Calculated properties

Within HSE06//r²SCAN+rVV10, the removal of one surface atom as NH3(g) on GaN(0001) after 7.6 HF per nm² adsorb on a surface having three Ga–OH and one Ga–H2O per four top-layer Ga atoms (1.05 nm² supercell) (remark: not checked against measurements; a rebuilt layer, which a real surface needn't reach; an upper bound; the polar slab has an unscreened field; the starting surface has a lower form) is found to have an energy required for removal at the least strongly held site found, any ligands being taken from the surface of 1.49 eV. The removal of one surface atom as SiH4(g) on Si(111), with one H on each top Si atom, after adsorbing 3.5 H per nm² (1.15 nm² cell) was studied in RPBE//r²SCAN+rVV10 (remark: not checked against measurements; a rebuilt layer, which a real surface needn't reach; an upper bound), where its energy required for removal at the least strongly held site found, any ligands being taken from the surface equals 1.35 eV. The removal of one surface atom as SiF4(g) on α-quartz SiO2(0001) slab with 9.7 F per nm², in which 1.4 O per nm² had each been exchanged for 2 F (1.44 nm² supercell) was studied in RPBE//r²SCAN+rVV10 (remark: not checked against measurements; an upper bound), where its energy required for removal at the least strongly held site found, any ligands being taken from the surface equals 0.87 eV. The removal of one surface atom as Rh(g) on initially bare Rh(100), after adsorbing 13.9 S per nm² (1.15 nm² cell) was studied in r²SCAN+rVV10 (remark: not checked against measurements; a rebuilt layer, which a real surface needn't reach; an upper bound; r2SCAN+rVV10's magnetism here may be an artefact), where its energy required for removal at the least strongly held site found, any ligands being taken from the surface equals 6.29 eV. The removal of one surface atom as Zr(g) on initially unpassivated ZrN(100) with hydrogen adsorbed to an areal density of 4.8 atoms/nm² (0.84 nm² supercell) was studied in r²SCAN+rVV10 (remark: not checked against measurements; a rebuilt layer, which a real surface needn't reach; an upper bound), where its energy required for removal at the least strongly held site found, any ligands being taken from the surface equals 9.20 eV. The removal of one surface atom as Ni(g) on initially bare NiSi(010) surface (Pnma, shortest axis b) at an adsorbed S coverage of 0.9 nm⁻² (1.13 nm² supercell) was studied in r²SCAN+rVV10 (remark: not checked against measurements; a rebuilt layer, which a real surface needn't reach; an upper bound; the starting surface has a lower form), where its energy required for removal at the least strongly held site found, any ligands being taken from the surface equals 6.12 eV. Within HSE06//r²SCAN+rVV10, the removal of one surface atom as AsH3(g) on initially unpassivated GaAs(110) with hydrogen adsorbed to an areal density of 17.7 atoms/nm² (1.35 nm² supercell) (remark: not checked against measurements; a rebuilt layer, which a real surface needn't reach; an upper bound) is found to have an energy required for removal at the least strongly held site found, any ligands being taken from the surface of -0.05 eV. The removal of one surface atom as Ru(g) on bare Ru(10-10) following fluorine adsorption, 2.2 × 10¹⁴ cm⁻² F added (0.92 nm² supercell) was studied in RPBE//r²SCAN+rVV10 (remark: not checked against measurements; an upper bound; its electronic state is in doubt; not fully relaxed; r2SCAN+rVV10's magnetism here may be an artefact), where its energy required for removal at the least strongly held site found, any ligands being taken from the surface equals 6.80 eV. The removal of one surface atom as SiF4(g) on structurally rearranged NH2- and NH-functionalized amorphous Si3N4 that has adsorbed 6.9 HF molecules per square nanometer (1.16 nm² supercell) was studied in r²SCAN+rVV10 (remark: not checked against measurements; a rebuilt layer, which a real surface needn't reach; an upper bound; one patch of a glass that a learned potential made; the starting surface has a lower form), where its energy required for removal at the least strongly held site found, any ligands being taken from the surface equals 5.27 eV. The removal of one surface atom as TaO2(g) on initially bare cubic TaN(100), after replacing 7.8 N per nm² by 2 O each (0.77 nm² cell) was studied in r²SCAN+rVV10 (remark: not checked against measurements; a rebuilt layer, which a real surface needn't reach; an upper bound; r2SCAN+rVV10's magnetism here may be an artefact; the slab may be too thin; the starting surface has a lower form), where its energy required for removal at the least strongly held site found, any ligands being taken from the surface equals 8.73 eV. Within rev-vdW-DF2//r²SCAN+rVV10, the removal of one surface atom as H2O(g) on fluorinated (111) facet of bixbyite-structured Y2O3 carrying 3.1 bridging fluorine atoms per square nanometer, after taking up 2.1 HF per square nanometer (1.94 nm² supercell) (remark: not checked against measurements; an upper bound) is found to have an energy required for removal at the least strongly held site found, any ligands being taken from the surface of 1.52 eV. Within HSE06//r²SCAN+rVV10, the removal of one surface atom as ZrF4(g) on hydroxylated m-ZrO2(001) (7.5 bridging OH nm⁻²) after exchange of 5.6 OH nm⁻² for F (1.07 nm² supercell) (remark: not checked against measurements; an upper bound) is found to have an energy required for removal at the least strongly held site found, any ligands being taken from the surface of 4.44 eV.